Calculated properties

A neutral rhodium antisite on the tungsten site in Mg₃Rh₄W (I4/mmm, #139) (32-atom supercell, referenced to the pure elements) was studied in DFT (r2SCAN), where its formation energy equals 0.91 eV.
InLaTe₃Zn (P2₁/m, #11) was studied in DFT-PBEsol, where its hole mass (harmonic mean over directions) equals 0.499 m_e, its shear modulus (Hill average) equals 15.06 GPa, its Young's modulus (Hill average) equals 37.24 GPa, its Poisson's ratio (Hill average) equals 0.236 and its longitudinal speed of sound in a polycrystal equals 2.739 km/s.
A neutral selenium antisite on the carbon site in C₂SeSnZr₄ (P-6m2, #187) (32-atom supercell, referenced to the pure elements) was studied in rSCAN (remark: doubtful: it includes the strain energy of another functional's geometry), where its formation energy equals 1.23 eV.
S₃Se₃Ta₄ (Pm, #6) was studied in hybrid DFT (HSE06), where its volume equals 18.8 Å³/atom.
Within hybrid DFT (HSE06), a (110)-oriented surface of Al₂CrMn (P4mm, #99) (film thickness 8.2 Å) (remark: doubtful: it includes the strain energy of another functional's geometry) is found to have a surface energy of 1.94 J/m2.
Within HISS, AgGaMg₂Se₄ (I-42m, #121) is found to have a calculated band gap of 2.92 eV.
Within DFT (r2SCAN), a (11-20)-oriented surface of SSc₂Te (R3m, #160) (film thickness 7.5 Å) is found to have a mean distance to the nearest neighbour of 2.580 Å, a distance between the film's outermost nuclei of 6.559 Å and a shortest distance between two atoms of 2.449 Å.
The (100) surface of Y2Rh2Zn (Immm) (10.2 Å film) was studied in DFT (r2SCAN), where its work function equals 3.44 eV.